With CCSD(T)//ωB97X-D3(BJ), we obtain for the gas-phase dissociative ionization e⁻ + BMe3(OH2) → BMe2(OH2) + CH3⁺ + 2 e⁻ (remark: not checked against measurements) a thermochemical threshold energy at 0 K of 14.08 eV.